At the HSE06 on r2SCAN geometries level, an In atom (neighbours O at 2.11, 2.12, 2.17, 2.18, 2.24 and 2.51 Å; nearest metal Ga at 3.08 Å; 5.15 Å from the defect) at an O vacancy holding one H (charge 0; as H on metal; the missing O was bonded to 2 Ga and 1 Zn; nearest metals Zn at 1.8 Å, Ga at 1.9 Å, Ga at 1.9 Å, Zn at 3.2 Å and In at 3.3 Å) in amorphous InGaZnO4 (remark: a learned potential made the glass; it may ionize in a larger cell; this form is never the stable one in HSE06) shows a s-orbital spin population in the atom's PAW sphere of 0.007 electrons, an α minus β p-electron population in the atom's PAW sphere of 0.004 electrons and an atomic d spin population ρd within the PAW radius of 0.001 electrons.